First-principles data

## bixbyite In2O3 (No. 206), Ga_In–Si_In center, defect charge +1, C1 point symmetry
PBEsol at r2SCAN's lattice results
average distance between the defect Si atom and 4 neighboring O atoms: 1.709 Å